Compound	Case	Functional	Remark	Solution energy relative to rutile TiO2 and monoclinic HfO2 [eV per Ti]	Change with doping in E_vac(high) − E_vac(low), with high and low denoting the faces as ranked before doping [eV]
free-standing (001) slab of monoclinic (P21/c) Hf0.5Zr0.5O2 with 6 cation layers	Hf and Zr in alternate planes, 2×1 cell, bare, doped with 1 Ti for Hf per 53 Å² cell, dopants in the outermost cation layer at the face with the lower vacuum level before doping	r²SCAN on r²SCAN+rVV10 geometries	not checked against measurements; includes a lasting rearrangement of the host	-0.570	-0.36